{"compound": "CoNi6Cu2", "space_group": "P-6m2", "method": "r2SCAN meta-GGA", "average volume per atom [Å^3/atom]": 10.8}
{"compound": "Rb3Pa3UN8", "space_group": "#166", "method": "r2SCAN meta-GGA", "average volume per atom [Å^3/atom]": 19.9}